DFT results

Q: What does r2SCAN on HSE06 geometries give for the Ti_{Zr}–O_{i} complex in monoclinic ZrO2 (P21/c) (charge -1, spin 1/2, about C1 symmetry, nucleus: Zr with 7 O at 2.06 to 2.28 Å, 3.2 Å from the atom with the most spin) (remark: this charge is never the stable one; the isotropic part is numerically unsure by about 3 MHz; the isotropic part lacks core polarization; in a test radical the isotropic part was over 25% off the all-electron value)?
A: The isotropic ⁹¹Zr HFCC is 6.36 MHz.

Q: What does PBEsol on HSE06 geometries give for the Al_{Hf}–Si_{Hf} complex in ordered Hf0.5Zr0.5O2 (Pc) (polar orthorhombic phase, Hf and Zr in alternate (001) planes, charge 0, spin 1/2, about C1 symmetry, nucleus: Zr with 7 O at 2.02 to 2.37 Å, 2.15 Å from the atom with the most spin) (remark: a lower, rearranged state exists; the isotropic part is numerically unsure by about 3 MHz; the isotropic part lacks core polarization)?
A: The isotropic ⁹¹Zr HFCC is 4.90 MHz.